F-terminated amorphous HfO2 (6.7 F nm⁻²), reaction F* + MoOCl4 → Cl* + MoOFCl3, A = 1.19 nm², P = 10 Pa / transition-state theory on r2SCAN+rVV10 (remark: not checked against measurements; one patch of a glass that a learned potential made; the slab has a lower form; with estimated vibrations) / Arrhenius activation energy for desorption of the gaseous product at 250 °C: 1.52 eV / log10(ν_des / s⁻¹) of the gaseous product at 250 °C: 18.4 / log10 k in s⁻¹ for the product desorption step at 250 °C: 3.8